DFT results

Crystal; Space group; Functional; ΔHf [eV/atom]
NaLiTcO4; Cmcm, no. 63; r2SCAN; -1.82
ScMnRhPd; F-43m, no. 216; r2SCAN; -0.76
MnRh5Zn6; Immm, no. 71; r2SCAN; -0.45
Y4InSn3; Pmm2, no. 25; r2SCAN; -0.81